FeNi2Te4 (C2/m), (001) biaxial strain, ε = +3% by r2SCAN meta-GGA -> longest center-to-vertex distance in the Fe coordination polyhedron 2.846 Å, relative change in the (001) interplanar spacing -1.970 %
RbFeSe2 (C2/c), (010) biaxial strain, ε = +1.6% by HSE06 hybrid DFT -> longest center-to-vertex distance in the Fe coordination polyhedron 2.392 Å, relative change in the (010) interplanar spacing -1.022 %